Calculated properties

Fe10O11 [P-1], (100) surface, ending in O over Fe and FeO
functional: r²SCAN+U
μ_loc (topmost Fe atoms): 3.20 μB

(11-20)-oriented hexagonal potassium hexafluoromanganate surface, terminated by 2 F over K2MnF2
functional: r²SCAN+U
μ_loc (topmost Mn atoms): 2.46 μB

(100)-oriented Al9Ir3Gd2 surface [No. 63], terminated by GdIrAl2 over Al
functional: r²SCAN
μ_loc (topmost Gd atoms): 7.15 μB

Li3TiF6 [C2/c], (010) surface, ending in 3 Li over Li6F12
functional: r²SCAN+U
μ_loc (topmost Ti atoms): 0.69 μB